First-principles data

| Formula | Symmetry | System | Functional | Remark | Surface energy γ [J/m^2] |
|---|---|---|---|---|---|
| CuZnGaSe3(010) surface | No. 8 | - | r²SCAN | - | 0.39 |
| BaMg7Cd24Te32 | Fmm2 | (110) surface | r²SCAN | - | 0.63 |
| HfMoTc(001) surface | No. 74 | - | r²SCAN | - | 2.93 |
| La6MgCo2(110) surface | No. 71 | nonmagnetic calculation | r²SCAN | - | 0.71 |
| La4O4S3(102) surface | No. 38 | - | r2SCAN+rVV10 | may be polar | 1.03 |
| HfGe11N16 | Pm | (100) surface | r²SCAN | may be polar | 1.76 |
| Ti5N4(10-12) surface | No. 164 | - | r²SCAN | - | 2.01 |
| Sr2AlO3Br(001) surface | No. 129 | - | r²SCAN | - | 0.04 |
| Rb2Sb4S7(100) surface | No. 14 | - | r²SCAN | - | 0.17 |
| Cd2ZnTe2Se(100) surface | No. 36 | - | r2SCAN+rVV10 | - | 0.37 |
| scandium monotelluride(100) surface | No. 225 | - | r2SCAN+rVV10 | - | 0.43 |
| Nb2W3Mo4 | P-3m1 | (21-33) surface | r²SCAN | - | 3.29 |
| orthorhombic perovskite bismuth indate(310) surface | No. 33 | - | r²SCAN | - | 0.85 |
| Ba3In2O5Cl2(001) surface | No. 139 | - | r²SCAN | - | 0.15 |
| LaCuOSe | P4/nmm | (102) surface | r²SCAN | - | 0.60 |
| Nb3Cu2(112) surface | No. 139 | - | r²SCAN | - | 2.24 |
| Cs2AsTe3(110) surface | No. 14 | - | r2SCAN+rVV10 | - | 0.28 |
| Hf2SiC(20-21) surface | No. 194 | - | r²SCAN | - | 2.07 |
| Cs3Ca2F7(001) surface | No. 139 | - | r²SCAN | - | 0.16 |
| tricalcium aluminate(100) surface | No. 139 | - | r²SCAN | - | 1.12 |
| MgPtSi | Pnma | (112) surface | r²SCAN | - | 1.16 |
| YNi2Ga(0001) surface | No. 194 | nonmagnetic calculation | r2SCAN+rVV10 | - | 1.62 |
| MgCoNi(011) surface | No. 38 | - | r²SCAN | - | 1.61 |
| NdDy3 | P63/mmc | (20-21) surface | r2SCAN+rVV10 | - | 1.11 |
| Sc5Cu2(111) surface | No. 15 | - | r²SCAN | - | 1.44 |
| Y5Ga3(0001) surface | No. 193 | - | r²SCAN | - | 1.08 |
| OsIrAl2(311) surface | No. 225 | - | r²SCAN | - | 2.99 |
| Cd2Ge2AsP3(11-1) surface | No. 5 | - | r2SCAN+rVV10 | - | 0.81 |
| Na2Ga4O7(10-11) surface | No. 162 | - | r2SCAN+rVV10 | perhaps lowered by a distortion | 1.36 |
| Hg2BeTe3(33-1) surface | No. 9 | - | r2SCAN+rVV10 | - | 0.34 |
| Ta3In | Fm-3m | (111) surface | r²SCAN | - | 2.26 |
| Cu2BeGeS4(110) surface | No. 121 | - | r²SCAN | - | 0.65 |